rhombohedral Ca2Rh3P in R-3m, Ni dopant on a Rh site (Ni(Rh)), 1 of 12 replaced
functional: MACE-MPA-0 (machine-learned potential)
substitutional energy: 0.40 eV

rhombohedral Al4NP3 in R3m
functional: LDA
orientationally averaged effective hole mass (harmonic average): 0.346 mₑ

tetragonal BaSr2Ti3O9 in P4/mmm, N dopant on an O site (N(O)) (site 4 of 4), 11.1% N-doped
functional: HSE06
net spin magnetization integrated over the cell: 1 μ_B
maximum atom-resolved spin moment: 0.646 μ_B

tetragonal Ba2MgAl3Ge4 in P-4m2, neutral Al-site vacancy (V(Al)) (4-fold site), 30 atoms per supercell, pure elements as reference
functional: r2SCAN
formation energy E_f: -0.54 eV

(001)-oriented orthorhombic CaNbO3 surface in Pnma, slab thickness = 5.5 Å
functional: PBEsol
density of states within about 0.2 eV of the Fermi energy: 0.412 states/eV per atom

hexagonal BaAl3GaO7 in P6_3
functional: MACE-MPA-0 (machine-learned potential)
ΔHf: -2.93 eV/atom

BaZn2O3 in Immm
functional: r2SCAN+D3(BJ)
ε∞ (isotropic average): 4.361
long-wavelength index of refraction (isotropic average): 2.088

rhombohedral Cs2K2CdP2 in R-3m
functional: SOGGA
calculated Eg^dir: 0.881 eV

(110)-oriented cubic Ti3Ir surface in Fm-3m, slab thickness = 11.0 Å
functional: rMS-RPBEl
remark: doubtful: it includes the strain energy of another functional's geometry
E_surf: 2.08 J m-2

rhombohedral BaLa2RuO6 in R-3, neutral La-site vacancy (V(La)), 40-atom supercell
functional: r2SCAN+rVV10
net spin magnetization integrated over the cell: 11 μ_B
maximum atom-resolved spin moment: 1.837 μ_B

(010)-oriented monoclinic SnBiSe3 surface in P2_1/m, slab thickness = 8.1 Å
functional: PBEsol
E_surf: 0.33 J m-2

(110)-oriented orthorhombic FeZn2 surface in Cmcm, slab thickness = 10.2 Å
functional: MACE-MPA-0 (machine-learned potential)
E_surf: 1.24 J m-2

KNaHg2Br6 in R-3
functional: LDA
remark: doubtful
orientationally averaged effective hole mass (harmonic average): 1.587 mₑ

monoclinic Hf3Ta3W2C8 in P2/m
functional: r2SCAN+SOC
remark: doubtful: it includes the strain energy of another functional's geometry
ΔH_mix relative to Ta3WC4 (R-3m) and Hf3WC4 (R-3m): -8.729 meV atom⁻¹

trigonal ThPbI6 in P-31c
functional: r2SCAN
unit-cell parameter a: 7.746 Å
length of lattice vector c: 14.27 Å
density ρ: 5.376 g cm⁻³
mean nearest-neighbour (NN) spacing: 3.101 Å
average nearest-neighbor distance around I (CN = 2): 3.162 Å

(010)-oriented orthorhombic WVO4 surface in Pbcn, slab thickness = 5.5 Å
functional: PBEsol
remark: not the ground state
work function φ: 4.83 eV

orthorhombic Ga6As5Sb in Pmm2, neutral As-site vacancy (V(As)) (site 2 of 3), 24 atoms per supercell, pure elements as reference
functional: AM05
remark: doubtful: it includes the strain energy of another functional's geometry
formation energy E_f: 2.95 eV

(110)-oriented orthorhombic CsRbTe3 surface in Cmc2_1, slab thickness = 13.7 Å
functional: HSE06
mean nearest-neighbour (NN) spacing: 3.156 Å
film thickness measured between the outermost atomic centers: 12.89 Å
minimum interatomic distance: 2.744 Å

monoclinic Zr3Ni2Si4 in C2/m, Nb dopant on a Zr site (Nb(Zr)) (13-fold site), 1 of 9 replaced
functional: HSE06
density of states within about 0.4 eV of the Fermi energy: 0.298 states/eV per atom

monoclinic Cs2K2OsO4 in C2/m
functional: HSE06
calculated electronic gap between occupied and empty levels: 1.979 eV
maximum atom-resolved spin moment: 1.001 μ_B

orthorhombic ordered Ga0.5Al0.5Sb in Pmn2_1
functional: rev-vdW-DF2
remark: doubtful: it includes the strain energy of another functional's geometry
ΔHf: -0.13 eV/atom

rhombohedral YTi2Ni9 in R-3m
functional: HISS
calculated energy band gap: 0.00 eV

hexagonal YAuO2 in P6_3/mmc, neutral interstitial O (O(i)), 32-atom supercell
functional: HSE06@PBE
calculated largest spacing between adjacent energy levels near the Fermi level: 0.927 eV

monoclinic SnMoPtSe6 in Cm
functional: r2SCAN+rVV10
density of states within about 0.4 eV of the Fermi energy: 0.435 states/eV per atom